Calculated properties

r2SCAN+SOC gives the (100) surface of ScAlGe (P4/nmm) (3.9 Å film) a near-Fermi-level density of states (DOS, window half-width ≈ 0.2 eV) of 0.764 states/eV per atom. rVV10 gives a (101) slab of NbIr intermetallic (P4/mmm) (11.4 Å thick layer) (remark: doubtful: the cells may differ in a second way, such as a distortion that only some of them made, so their differences needn't come from the stated change) a near-Fermi-level density of states (DOS, window half-width ≈ 0.2 eV) of 0.654 states/eV per atom. PBEsol gives Ti3CN2(001) (P4/nmm) (12.7 Å thick layer) a near-Fermi-level density of states (DOS, window half-width ≈ 0.2 eV) of 0.337 states/eV per atom. PBEsol gives a (110)-oriented film of Ta3Nb4Rh intermetallic (thickness of about 9 Å, with substitution of the outermost Nb by Zr) a near-Fermi-level density of states (DOS, window half-width ≈ 0.2 eV) of 1.284 states/eV per atom. vdW-DF-C09 predicts that the (100) surface of ZrIr2In (I4/mmm) (8.6 Å film) has a near-Fermi-level density of states (DOS, window half-width ≈ 0.2 eV) of 0.466 states/eV per atom. PBEsol gives a (100) slab of Au2Pd3Sn2 intermetallic (C2/m) (9.0 Å thick layer) a near-Fermi-level density of states (DOS, window half-width ≈ 0.2 eV) of 0.398 states/eV per atom. r2SCAN-L gives VIr8 (I4/mmm) a near-Fermi-level density of states (DOS, window half-width ≈ 0.2 eV) of 0.866 states/eV per atom. PBEsol gives a (010) slab of MgLa2Co2 intermetallic (C2/m) (11.4 Å thick layer) a near-Fermi-level density of states (DOS, window half-width ≈ 0.2 eV) of 0.902 states/eV per atom. PBEsol gives Ti2ZnAl intermetallic (P4/mmm) a near-Fermi-level density of states (DOS, window half-width ≈ 0.2 eV) of 0.946 states/eV per atom, an average Fermi velocity of 2.687 10⁵ m/s, a Voigt–Reuss–Hill shear modulus of 57.73 GPa, an isotropic Young's modulus in the Voigt–Reuss–Hill (VRH) scheme of 149.5 GPa, a C11 of 159.3 GPa and a C12 of 99.75 GPa. HSE06 predicts that a (11-20) slab of CoCu2Al intermetallic (R3m) (7.8 Å thick layer) has a near-Fermi-level density of states (DOS, window half-width ≈ 0.2 eV) of 0.224 states/eV per atom, a spin polarisation of the electronic states near the Fermi level of 2.32 % and a largest local spin magnetic moment μ_spin of 1.985 μ_B. PBEsol predicts that a (0001) slab of platinum boride Pt4B (R-3m) (5.3 Å thick layer) (remark: doubtful) has a near-Fermi-level density of states (DOS, window half-width ≈ 0.2 eV) of 0.846 states/eV per atom. HSE06 predicts that a (0001) slab of TaRu3 intermetallic (P63/mmc) (4.3 Å thick layer) has a near-Fermi-level density of states (DOS, window half-width ≈ 0.2 eV) of 0.782 states/eV per atom. HISS predicts that the titanium tungsten boride TiWB2 (Pmc21) has a near-Fermi-level density of states (DOS, window half-width ≈ 0.2 eV) of 0.128 states/eV per atom. HSE06 gives a (11-20) slab of barium gold oxide BaAuO2 (P63/mmc) (6.3 Å thick layer) (remark: doubtful: a missing or small moment may come from starting with too little spin, or none) a near-Fermi-level density of states (DOS, window half-width ≈ 0.2 eV) of 0.822 states/eV per atom. BEEF-vdW predicts that a (11-20) slab of RuAgCu2 intermetallic (P3m1) (8.0 Å thick layer) has a near-Fermi-level density of states (DOS, window half-width ≈ 0.2 eV) of 0.718 states/eV per atom and a spin polarisation of the electronic states near the Fermi level of 5.15 %. r2SCAN predicts that a (110) slab of ZrTi4Fe5 intermetallic (P4/mmm) (8.4 Å thick layer) (remark: doubtful: the cells may be in different spin or electronic states, so their differences needn't come from the stated change) has a near-Fermi-level density of states (DOS, window half-width ≈ 0.2 eV) of 0.831 states/eV per atom. HSE06 predicts that a (100) slab of Ti6CoCu intermetallic (I4/mmm) (6.3 Å thick layer) has a near-Fermi-level density of states (DOS, window half-width ≈ 0.2 eV) of 0.750 states/eV per atom. r2SCAN gives the lanthanum gold gallium silicide LaAu2GaSi (P4/nmm) a near-Fermi-level density of states (DOS, window half-width ≈ 0.2 eV) of 0.348 states/eV per atom. optB88-vdW predicts that a (010) slab of vanadium silicide V5Si (Cmmm) (18.3 Å thick layer) has a near-Fermi-level density of states (DOS, window half-width ≈ 0.2 eV) of 1.136 states/eV per atom. BLYP gives D019 WIr3 (P63/mmc) (remark: doubtful) a near-Fermi-level density of states (DOS, window half-width ≈ 0.2 eV) of 0.542 states/eV per atom. HSE12s predicts that Sc5Se4S(010) (Immm) (5.3 Å thick layer) has a near-Fermi-level density of states (DOS, window half-width ≈ 0.2 eV) of 0.419 states/eV per atom. r2SCAN predicts that MgAgBi intermetallic (F-43m) has a near-Fermi-level density of states (DOS, window half-width ≈ 0.2 eV) of 0.178 states/eV per atom and an average Fermi velocity of 8.217 10⁵ m/s. r2SCAN predicts that a (11-20) slab of CoNiCuAl2 intermetallic (P3m1) (7.8 Å thick layer) has a near-Fermi-level density of states (DOS, window half-width ≈ 0.2 eV) of 0.665 states/eV per atom. HISS gives Ni2Ti2GeSi(010) (Pmc21) (7.0 Å thick layer) a near-Fermi-level density of states (DOS, window half-width ≈ 0.2 eV) of 0.585 states/eV per atom.